Computed values

compound & space group & case & theory & remark & result \\
\hline
MoOBr* → MoBr* + O* step on Mo$_{3}$Si(110) with Si termination and 8.9 O per nm² preadsorbed & - & slab cell with a surface area of 1.35 nm² & RPBE//rev-vdW-DF2 & the surface itself rearranges; the layer has a lower arrangement that the search missed; the layer rearranges into a higher form than its reference, and a lower one may exist & forward activation barrier from the adsorbed reactant 0.70 eV \\
cubic AlRh & Pm$\bar{3}$m & vacancy-mediated Mo diffusion, occupying the Al lattice site, associated with a missing Al atom & r²SCAN & - & Bader charge of Mo in the lowest-energy configuration 0.74 e; magnetic moment of the molybdenum atom in the minimum-energy configuration 1.44 Bohr magnetons; relaxation volume in the lowest-energy state -0.6 Å³; shortest Mo–Rh interatomic distance in the most stable configuration 2.60 Å; shortest Mo–Al interatomic distance in the most stable configuration 2.95 Å \\
hexagonal NbSi$_{2}$ & P6$_{2}$22 & Li solute, chemical-potential range limited by precipitation of the pure elements or by vacancies forming spontaneously, without other compounds as competing phases & r²SCAN & not checked against measurements & equilibrium activation energy for diffusion by the interstitial mechanism, relative to its most stable site (Nb-rich limit) 3.13 eV; equilibrium activation energy for diffusion by the interstitial mechanism, relative to its most stable site (Si-rich limit) 2.42 eV \\
surface reaction AlH$_{2}$* → AlH* + H* on aluminum-terminated D023-ZrAl$_{3}$(110) & - & - & harmonic transition-state theory on rev-vdW-DF2 & this method missed its lab check on barriers & log10(k$_{f}$/s⁻¹) at 200 °C 11.1; log10(k$_{f}$/s⁻¹) at 300 °C 11.6; log10(k$_{f}$/s⁻¹) at 400 °C 11.9; log₁₀(k_−1/s⁻¹), reverse step, per site with θ = 1 for each reacting adsorbate, T = 300 °C 11.4 \\